Computed values

Q: What does r2SCAN+rVV10 give for CrSe4V (P-6m2, hexagonal)?
A: The atomic volume is 20.4 A^3/atom.

Task: estimate the r²SCAN result for AgAu4MgZn2 (R-3m, rhombohedral).
Answer: C11 165 GPa, C12 104 GPa, C13 89.9 GPa, C33 175 GPa, C44 16.3 GPa and C14 -22.2 GPa

Task: estimate the r2SCAN+rVV10 result for Ac2Cs3NpTe6 (C2/m, monoclinic).
Answer: me* (DOS) 0.84 m0, NC (300 K) 1.9e+19 cm⁻³, CB1–CB2 separation within the CBM spin channel 0.11 eV, ΔE from CBM to opposite-spin CBM 0.12 eV, mh* 1.9 m0 and mh* (DOS) 1.0 m0

Task: estimate the r²SCAN result for Cu2In3La3Pd (P-62m, hexagonal).
Answer: average atomic basin volume of lanthanum from Bader analysis 23.7 Å³, average atomic basin volume of palladium from Bader analysis 22.9 Å³, average atomic basin volume of copper from Bader analysis 22.3 Å³ and average atomic basin volume of indium from Bader analysis 25.4 Å³

Q: What does r2SCAN+U give for CuF7Sb (Imma, orthorhombic)?
A: The magnetic moment per atom is 0.00 μB per atom.

Task: estimate the r²SCAN result for AgLiSe (Fddd, orthorhombic).
Answer: VB1–VB2 splitting 0.35 eV

Q: What does r2SCAN+rVV10 give for C16H12N2O5Zn (P21, monoclinic)?
A: The VB1–VB2 splitting is 0.00 eV.

Task: estimate the r²SCAN result for Sc5Y2 (C2/m, monoclinic).
Answer: average atomic basin volume of yttrium from Bader analysis 27.0 Å³ and average atomic basin volume of scandium from Bader analysis 27.8 Å³

Q: What does r²SCAN give for TaCu5Au4 (P4/mmm)?
A: The average net Bader charge per Ta atom is 1.07 e, the average net Bader charge per Cu atom is 0.14 e and the average net Bader charge per Au atom is -0.45 e.

Task: estimate the r2SCAN+rVV10 result for CaLaSSe (R3m, rhombohedral).
Answer: reflectivity (450 nm) 10 %, reflectivity (550 nm) 14 %, reflectivity (633 nm) 11 % and reflectivity (650 nm) 9 %

Task: estimate the r²SCAN result for NiMn2Se4 (Fd-3m).
Answer: closest Ni–Se contact distance 2.33 angstrom and closest Mn–Se contact distance 2.55 angstrom

Q: What does r²SCAN give for Ti4Ru (R-3m)?
A: The closest Ti–Ru contact distance is 2.52 angstrom.

Q: What does r²SCAN give for GeMn2Ti (Fm-3m, cubic)?
A: The average net Bader charge per Mn atom is 0.00 e, the average net Bader charge per Ti atom is 0.96 e and the average net Bader charge per Ge atom is -0.96 e.

Task: estimate the r2SCAN+U result for FeGd3O6 (Cmc21, orthorhombic).
Answer: electron mass parallel to the c-axis 7.1 m0, electron effective mass along [100] 10 m0 and electron effective mass along b 28 m0

Q: What does r²SCAN give for Au6Pd5Zn (Cmmm, orthorhombic)?
A: The density of states at the Fermi level is 0.37 per eV per atom.

Task: estimate the r²SCAN result for Y6PtP2S3 (C2/m).
Answer: C44 77.7 GPa, C55 40.6 GPa, C66 41.9 GPa, C15 12.2 GPa, C25 -7.6 GPa and C35 -6.5 GPa

Q: What does r²SCAN give for Ag4FS2 (Cmcm, orthorhombic)?
A: The ΔHf is -0.40 eV per atom.

Task: estimate the r²SCAN result for GeNbRu2 (I4/mmm, tetragonal).
Answer: resistivity × MFP, worst axis 41.8 ×10⁻¹⁶ Ω m²

Q: What does r²SCAN give for Ac2CuUS6 (C2/m)?
A: The magnetic moment per atom is 0.00 μB per atom.

Q: What does r2SCAN+U shifted to the HSE06 gap give for LaMgFe2O6 (P1)?
A: The long-wavelength refractive index is 3.59, the ε∞ is 12.9, the real refractive index (589 nm) is 1.99, the double refraction at long wavelengths is 0.846, the birefringence (λ = 589 nm) is 0.365 and the photon energy hν at the 1 per micron onset of direct absorption is 0.72 eV.

Task: estimate the r2SCAN+rVV10 result for BaCl5Pd (Immm, orthorhombic).
Answer: CBM effective mass 0.14 m0

Task: estimate the r²SCAN result for Ca2MgN4Np (I4/mmm, tetragonal).
Answer: magnetic moment per atom 0.00 μB per atom

Task: estimate the r2SCAN+rVV10 result for Cl5Cs2IPb2 (Amm2, orthorhombic).
Answer: closest Pb–Cl contact distance 2.80 angstrom, closest Pb–I contact distance 3.17 angstrom and closest Cs–Cl contact distance 3.47 angstrom

Task: estimate the r2SCAN+rVV10 result for C8H18Cl3O5Pr (P-1).
Answer: average atomic basin volume of praseodymium from Bader analysis 17.6 Å³, average atomic basin volume of hydrogen from Bader analysis 5.9 Å³, average atomic basin volume of carbon from Bader analysis 7.5 Å³, average atomic basin volume of oxygen from Bader analysis 12.5 Å³ and average atomic basin volume of chlorine from Bader analysis 30.9 Å³

Q: What does r²SCAN give for MoRhTa2 (Fm-3m, cubic)?
A: The ε2^inter(0.5 eV) is 35, the ε2^inter(0.75 eV) is 20, the ε2^inter(1 eV) is 18, the ε2^inter(1.25 eV) is 20, the ε2^inter(1.5 eV) is 29 and the ε2^inter(2 eV) is 28.

Task: estimate the r²SCAN result for Ba2MgNiIn6 (R-3m).
Answer: barium 5d density of states at the Fermi energy per eV per barium atom 0.40, nickel 3d density of states at the Fermi energy per eV per nickel atom 0.45, indium 5s density of states at the Fermi energy per eV per indium atom 0.078 and indium 5p density of states at the Fermi energy per eV per indium atom 0.33

Q: What does r2SCAN+rVV10 give for Cs2NaAlSb2 (Ibam)?
A: The convex hull distance ΔE_hull is 0.0 meV atom⁻¹, the E_coh per atom is 2.65 eV per atom, the density is 4.25 g/cm3 and the DFT+SOC formation energy is -0.646 eV per atom.

Q: What does r2SCAN+U give for Al4VO7 (Cmcm)?
A: The average spin moment per V atom including induced moments is 3 μB.

Task: estimate the r²SCAN result for Li2U2ZrS6 (C2/m).
Answer: magnetization 0.28 T and spin polarization of the density of states at the Fermi level 100 %

Q: What does r2SCAN+rVV10 give for C15H13NO5S (P-1, triclinic)?
A: The CBM effective mass is 8.00 m0.

Q: What does r2SCAN+rVV10 give for C12H24Br2FeN24O6 (P-1)?
A: The Pugh ratio (K/G) is 2.33, the P-wave velocity VP is 4.48 km/s, the transverse wave speed cT is 2.34 km/s, the Debye velocity is 2.62 km/s, the Debye temperature is 363 K and the κL,min is 1.1 W/mK.

Q: What does r²SCAN give for AuBaCaSr2 (P4/mmm, tetragonal)?
A: The atomic volume is 46.1 A^3/atom.